Calculated properties

Task: estimate the OFR2 result for blue gold (AuIn2) (+1.8% shear strain between [001] and [110]) (remark: doubtful: the k-mesh, or the interpolation on it, may be too coarse).
Answer: density of states within about 0.2 eV of the Fermi level 0.344 states/eV per atom and mean Fermi velocity 11.46 10⁵ m/s

Task: estimate the PET-MAD-S 1.6 (machine-learned potential) result for KAgPtF6 (P312) (remark: without LO-TO splitting).
Answer: highest zone-center phonon frequency 589 cm⁻¹

Task: estimate the SG4 result for ScInPo2 (P-3m1).
Answer: formation energy -0.55 eV per atom

Task: estimate the r2SCAN meta-GGA result for Mg2HfGa (P4/mmm).
Answer: density of states within about 0.2 eV of the Fermi level 0.385 states/eV per atom and mean Fermi velocity 5.589 10⁵ m/s

Q: What does PET-OMat-S (machine-learned potential) give for ScP (P63/mmc)?
A: The elastic constant C44 is 73.60 GPa, the Poisson's ratio (Hill average) is 0.227, the longitudinal speed of sound in a polycrystal is 7.484 km/s, the transverse speed of sound in a polycrystal is 4.449 km/s and the elastic Debye temperature is 545.7 K.

Q: What does vdW-DF2 give for Ca8Zn6CdSn (Cmmm) (remark: doubtful: it includes the strain energy of another functional's geometry)?
A: The formation energy is -0.44 eV per atom.

Task: estimate the HSE06 hybrid DFT result for Zn2Si2P3Sb (C2) (on the lattice of Zn2Si2As3Sb).
Answer: calculated smallest direct gap 1.605 eV and hole mass (harmonic mean over directions) 0.228 m_e

Q: What does DFT (PBEsol) give for Fe2Si (P-62m) (at 3 GPa)?
A: The density of states within about 0.2 eV of the Fermi level is 0.835 states/eV per atom, the spin polarisation near the Fermi level is -26.99 % and the largest spin moment on one atom is 1.930 μB.

Q: What does r2SCAN meta-GGA give for Au2CdGeS4 (Pmn21) (+0.8% biaxial strain in the (100) plane)?
A: The energy relative to the unstrained cell is 0.312 meV/atom and the mean in-plane stress, positive in tension is 0.353 GPa.

Task: estimate the r2SCAN+D3(BJ) result for C4H6O2 (Fdd2) (at 2 GPa).
Answer: volume 8.1 Å³ per atom

Task: estimate the optB88-vdW result for HfO3 (Cmcm) (-1% biaxial strain in the (010) plane).
Answer: calculated band gap 2.87 eV

Q: What does PBEsol+DMFT give for Co2In3 (P-3m1)?
A: The largest lasting moment of a d shell in the paramagnet is 0.405 μB, the largest instantaneous moment of a d shell is 1.433 μB and the mass enhancement of the quasiparticles is 1.674.

Q: What does vdW-DF-C09 give for Cu2RhCo4Ni (P4/mmm)?
A: The calculated band gap is 0.00 eV.

Q: What does r2SCAN+D3(BJ) give for C4H20B4I2N2O6 (P-1) (at 3 GPa) (remark: doubtful)?
A: The hole mass (harmonic mean over directions) is 5.298 m_e.

Task: estimate the PET-OMat-S (machine-learned potential) result for In6Al2P3As5 (R3m).
Answer: elastic constant C44 26.57 GPa, Poisson's ratio (Hill average) 0.274, Vickers hardness (empirical estimate) 4.491 GPa, longitudinal speed of sound in a polycrystal 4.516 km/s, transverse speed of sound in a polycrystal 2.521 km/s and elastic Debye temperature 279.1 K

Q: What does SCAN+rVV10 give for PbAs (C2/m)?
A: The calculated band gap is 0.00 eV.

Task: estimate the r2SCAN+D3(BJ)-ATM result for C6H4F4Br2Bi2 (P-1).
Answer: volume 17.7 Å³ per atom

Task: estimate the PET-OMat-S (machine-learned potential) result for FeRhNi4 (Amm2).
Answer: shear modulus (Hill average) 84.72 GPa, Young's modulus (Hill average) 218.1 GPa, Poisson's ratio (Hill average) 0.287, longitudinal speed of sound in a polycrystal 5.491 km/s, transverse speed of sound in a polycrystal 3.000 km/s and elastic Debye temperature 440.4 K

Task: estimate the HSE06 hybrid DFT result for Li4YSc3Te8 (C2/m).
Answer: density 5.042 g/cm³, mean distance to the nearest neighbour 2.928 Å, lattice constant a 13.80 Å, lattice constant b 8.376 Å, lattice constant c 10.00 Å and β of the conventional cell 133.6 °

Q: What does SevenNet-l3i5 (machine-learned potential) give for PdPtSi2 (Pmc2_1)?
A: The formation energy is -0.61 eV per atom.

Q: What does DFT (PBEsol) give for In2Au4BiSb (Amm2) (+0.8% uniaxial strain along [010])?
A: The density of states within about 0.4 eV of the Fermi level is 0.382 states/eV per atom and the uniaxial stress, positive in tension is 0.297 GPa.

Q: What does DFT (PBEsol) give for Cu2HfP2 (P-3m1)?
A: The lowest optical phonon at the zone centre (negative if imaginary) is 114.3 cm⁻¹.

Task: estimate the rMS-RPBEl result for Ru2NiPtSi2 (P4/mmm).
Answer: calculated band gap 0.00 eV

Task: estimate the PBEsol+DMFT result for Mn2CoGe (F-43m) (at 16 GPa).
Answer: largest lasting moment of a d shell in the paramagnet 2.739 μB and largest instantaneous moment of a d shell 3.070 μB